Simulation summary

HSE06 run on tetragonal MgCd₄Se₅ (I4̄), (100) surface plane, 9.6 Å slab finished: average nearest-neighbour interatomic distance = 2.526 Å, separation of the film's two opposite outermost atomic planes = 9.185 Å, closest atom–atom distance = 2.442 Å
r2SCAN run on tetragonal CoSn₂ (I4/mcm), (100) surface plane, 9.4 Å slab finished: average nearest-neighbour interatomic distance = 2.563 Å, separation of the film's two opposite outermost atomic planes = 8.428 Å, closest atom–atom distance = 2.525 Å
r2SCAN run on tetragonal MgInSnBi (P4mm), (110) surface plane, 7.3 Å slab finished: average nearest-neighbour interatomic distance = 3.118 Å, separation of the film's two opposite outermost atomic planes = 4.959 Å, closest atom–atom distance = 3.031 Å
r2SCAN run on hexagonal Zr₃CuAl₃Si₂ (P6̄2m), (101̄0) surface plane, 17.4 Å slab finished: average nearest-neighbour interatomic distance = 2.575 Å, separation of the film's two opposite outermost atomic planes = 15.98 Å, closest atom–atom distance = 2.485 Å
HSE06 run on monoclinic Ba₂Zr₃O₈ (C2/m), (110) surface plane, 5.7 Å slab finished: average nearest-neighbour interatomic distance = 2.078 Å, separation of the film's two opposite outermost atomic planes = 4.191 Å, closest atom–atom distance = 1.877 Å
HSE06 run on monoclinic In₅Cl₃I₂ (C2/m), (010) surface plane, 9.5 Å slab finished: average nearest-neighbour interatomic distance = 2.933 Å, separation of the film's two opposite outermost atomic planes = 7.695 Å, closest atom–atom distance = 2.761 Å
r2SCAN run on tetragonal BaCaZn (P4/nmm), (100) surface plane, 9.6 Å slab finished: average nearest-neighbour interatomic distance = 3.216 Å, separation of the film's two opposite outermost atomic planes = 7.988 Å, closest atom–atom distance = 2.971 Å
r2SCAN run on hexagonal Zr₃MnAl₃Si₂ (P6̄2m), (101̄0) surface plane, 17.0 Å slab finished: average nearest-neighbour interatomic distance = 2.568 Å, separation of the film's two opposite outermost atomic planes = 15.69 Å, closest atom–atom distance = 2.494 Å
PBEsol run on BaPdGa, (110) film, about 10 Å thick (on the ordered crystal's own axes), with Sr for the outermost Ba finished: average nearest-neighbour interatomic distance = 2.647 Å, thickness excluding van der Waals radii = 8.503 Å, minimum distance d_min from a substitution site to any atom in the rest of the slab = 2.864 Å
r2SCAN run on hexagonal Mg₄Rh₂SnGe (P6̄m2), (112̄0) surface plane, 11.0 Å slab finished: average nearest-neighbour interatomic distance = 2.642 Å, separation of the film's two opposite outermost atomic planes = 9.504 Å, closest atom–atom distance = 2.358 Å
r2SCAN run on cubic MgPt₃ (Pm3̄m), (111) surface plane, 11.3 Å slab finished: average nearest-neighbour interatomic distance = 2.741 Å, separation of the film's two opposite outermost atomic planes = 9.284 Å, closest atom–atom distance = 2.721 Å
r2SCAN run on hexagonal Zr₂Ga (P6₃/mmc), (112̄0) surface plane, 9.6 Å slab finished: average nearest-neighbour interatomic distance = 2.837 Å, separation of the film's two opposite outermost atomic planes = 7.306 Å, closest atom–atom distance = 2.770 Å
r2SCAN run on monoclinic SbAlTe₃ (P2₁/m), (010) surface plane, 4.0 Å slab finished: average nearest-neighbour interatomic distance = 2.642 Å, separation of the film's two opposite outermost atomic planes = 3.057 Å, closest atom–atom distance = 2.539 Å
r2SCAN run on tetragonal Ti₅In₂Sn (I4/mmm), (100) surface plane, 6.2 Å slab finished: average nearest-neighbour interatomic distance = 2.873 Å, separation of the film's two opposite outermost atomic planes = 4.498 Å, closest atom–atom distance = 2.790 Å
HSE06 run on orthorhombic BaZnOS (Pca2₁), (110) surface plane, 10.2 Å slab finished: average nearest-neighbour interatomic distance = 2.213 Å, separation of the film's two opposite outermost atomic planes = 8.817 Å, closest atom–atom distance = 1.901 Å
r2SCAN run on tetragonal Np (P4/nmm), (100) surface plane, 11.4 Å slab finished: average nearest-neighbour interatomic distance = 2.462 Å, separation of the film's two opposite outermost atomic planes = 9.115 Å, closest atom–atom distance = 2.405 Å
r²SCAN+D3(BJ) run on ZnIn2S4 (R3m), sheet, 1 layer finished: average nearest-neighbour interatomic distance = 2.410 Å, thickness excluding van der Waals radii = 9.419 Å, a-axis lattice constant = 3.871 Å
r2SCAN run on tetragonal Mg₃HfPd₄ (P4/mmm), (110) surface plane, 4.6 Å slab finished: average nearest-neighbour interatomic distance = 2.640 Å, separation of the film's two opposite outermost atomic planes = 2.509 Å, closest atom–atom distance = 2.624 Å
r2SCAN run on C14 CeOs₂ (P6₃/mmc), (101̄0) surface plane, 4.6 Å slab finished: average nearest-neighbour interatomic distance = 2.690 Å, separation of the film's two opposite outermost atomic planes = 3.368 Å, closest atom–atom distance = 2.368 Å
r2SCAN run on monoclinic Nb₃Al₈ (C2/m), (100) surface plane, 9.2 Å slab finished: average nearest-neighbour interatomic distance = 2.683 Å, separation of the film's two opposite outermost atomic planes = 8.426 Å, closest atom–atom distance = 2.637 Å
PBEsol run on Ca3FeN3 (Cmcm), (001) surface, 7.4 Å film finished: average nearest-neighbour interatomic distance = 2.008 Å, separation of the film's two opposite outermost atomic planes = 4.963 Å, closest atom–atom distance = 1.739 Å
PBEsol run on tetragonal MgSc₂Mn (P4/mmm), (110) surface plane, 4.5 Å slab finished: average nearest-neighbour interatomic distance = 2.596 Å, separation of the film's two opposite outermost atomic planes = 2.417 Å, closest atom–atom distance = 2.463 Å
r2SCAN run on Ti2TaCo3 (Imma), (001) surface, 5.9 Å film finished: average nearest-neighbour interatomic distance = 2.517 Å, separation of the film's two opposite outermost atomic planes = 4.289 Å, closest atom–atom distance = 2.408 Å
r2SCAN run on Sc3Rh2Al (P4/mmm), (110) surface, 6.8 Å film finished: average nearest-neighbour interatomic distance = 2.732 Å, separation of the film's two opposite outermost atomic planes = 4.730 Å, closest atom–atom distance = 2.598 Å